## Cs4MgAs2Cl12 (R-3m)
LDA results
conduction-band effective mass: 0.53 m_0

## Ba4Ti2PtO10 (Cmce)
r2SCAN results
conduction-band effective mass: 1.61 m_0

## orthorhombic AlB₂N₃ (Amm2)
revPBE results
conduction-band effective mass: 0.53 m_0

## monoclinic SnGe₄SiN₈ (C2/m)
PBE results
conduction-band effective mass: 0.18 m_0

## trigonal InCu₂ScO₄ (P3̄m1)
PBE results
conduction-band effective mass: 0.49 m_0

## orthorhombic silica (Ima2), biaxial ε∥ = +1.5%, (001) plane
PBE+D3 results
conduction-band effective mass: 0.60 m_0
expt.: SiO2 (amorphous): electron mass 0.5 m_e (film, tunnelling effective mass, thermally grown thin oxide, Fowler-Nordheim tunnelling)

## SnO (Pmn21)
rSCAN results
conduction-band effective mass: 0.32 m_0

## orthorhombic SnZr₂Pb₃O₉ (Amm2), lattice parameters set to Pb₃Zr₂TiO₉ values
PBE results
conduction-band effective mass: 0.36 m_0

## monoclinic HgCdCl₄ (C2/m)
RPBE results
conduction-band effective mass: 0.45 m_0

## tetragonal MgK₂F₂Cl₂ (I4/mmm)
vdW-DF2 results
conduction-band effective mass: 0.51 m_0

## monoclinic AlGa₂In₃P₆ (Cm)
PBEsol results
conduction-band effective mass: 0.11 m_0

## orthorhombic CuTlO (Cmcm)
PBE results
remark: doubtful: it relaxed to a cell whose proportions differ from the given one's by over 8%
conduction-band effective mass: 0.20 m_0

## hexagonal AlInS₃ (P6₃/mmc)
r2SCAN+rVV10 results
conduction-band effective mass: 0.17 m_0

## rhombohedral CuNaI₂ (R3̄m)
LDA results
conduction-band effective mass: 0.35 m_0

## Sb2Te3 (Pnma)
BLYP+D3(BJ) results
conduction-band effective mass: 0.10 m_0

## tetragonal ScSi₂TaO₈ (I4̄m2), biaxial ε∥ = +1.5%, (110) plane
PBEsol results
conduction-band effective mass: 1.41 m_0

## ScInN2 (Pm)
LDA (VWN) results
conduction-band effective mass: 0.37 m_0

## Mo₂SeS₃, isolated sheet
GFN1-xTB (tight binding) results
conduction-band effective mass: 0.55 m_0

## NaAs (P212121), at 2 GPa
PBEsol results
conduction-band effective mass: 0.27 m_0

## orthorhombic ZnHgCdS₃ (Imm2)
AM05 results
conduction-band effective mass: 0.10 m_0

## Al8P7As (R3)
PBE results
conduction-band effective mass: 0.16 m_0

## rock-salt strontium selenide (Fm3̄m)
WC results
conduction-band effective mass: 0.35 m_0

## gallium nitride
PBE results
conduction-band effective mass: 0.16 m_0
expt.: electron mass 0.2 m_e

## cubic antimony(III) oxide (Fd3̄m), biaxial ε∥ = +1%, (001) plane
LDA results
conduction-band effective mass: 0.80 m_0

## rhombohedral gallium phosphide (R3̄m), (101̄0)-plane biaxial strain: -2.4%, cell clamped out of plane
PBE results
remark: doubtful
conduction-band effective mass: 0.27 m_0
expt.: GaP (F-43m): electron mass 0.25 m_e (n-type, cyclotron mass, B along [100], pulsed-field cyclotron resonance)

## monoclinic AlSc₂N₃ (C2/c)
PBEsol results
remark: doubtful
conduction-band effective mass: 0.30 m_0

## AlNbO4 (Cmmm)
r2SCAN results
conduction-band effective mass: 0.90 m_0

## cubic PbHfSrBaO₆ (F4̄3m)
PBE results
conduction-band effective mass: 0.33 m_0

## Sc2AsN (Cm)
PBEsol results
conduction-band effective mass: 1.67 m_0

## cubic strontium oxide (Fm3̄m), lattice parameters set to BaO values
LDA results
conduction-band effective mass: 0.31 m_0
expt.: unstrained SrO (phase not stated): electron mass 0.54 m_e (600 to 700 K, Hall mobility)

## monoclinic AlGa₅As₆ (Cm), biaxial ε∥ = -1%, (001) plane
PBE results
conduction-band effective mass: 0.03 m_0

## wurtzite tin carbide (P6₃mc), biaxial ε∥ = +1.5%, (0001) plane
PBEsol results
conduction-band effective mass: 0.09 m_0